{"formula": "TaWMo(110) surface", "sg": "#107", "case": "4.5 Å slab", "xc": "DFT-PBEsol", "⟨dNN⟩ [Å]": 2.569, "geometric slab thickness excluding atomic radii [Å]": 2.154, "shortest interatomic contact [Å]": 2.524}